Computed values

| compound | symmetry | case | functional | remark | result |
|---|---|---|---|---|---|
| As2SeS2 | P21/c | holes | r2SCAN with spin–orbit coupling | The undoped crystal's own electrons and holes change the coefficient by 10 μV/K or more up to 10¹⁸ per cm³ at 900 K, and the second set's often at heavier doping and lower temperature too. Those values hang on the gap, and on giving electrons and holes the same relaxation time. r2SCAN usually makes a gap too narrow. HSE06 gives these bands a gap of 1.80 eV | Seebeck coefficient (1e+18 cm⁻³ doping, 900 K) 707 uV/K; Seebeck coefficient (1e+19 cm⁻³ doping, 900 K) 521 uV/K; Seebeck coefficient (1e+20 cm⁻³ doping, 900 K) 325 uV/K; Seebeck coefficient (1e+21 cm⁻³ doping, 900 K) 145 uV/K |
| monoclinic Cu$_2$ZrTeS$_2$ | C2/m | - | HSE06 with spin–orbit coupling | - | relaxation-time-normalized conductivity at 300 K (undoped, third-highest principal value) 1.6e-06 ×10¹⁸ per Ω m s; relaxation-time-normalized conductivity at 600 K (undoped, third-highest principal value) 0.0022 ×10¹⁸ per Ω m s; relaxation-time-normalized conductivity at 900 K (undoped, third-highest principal value) 0.028 ×10¹⁸ per Ω m s |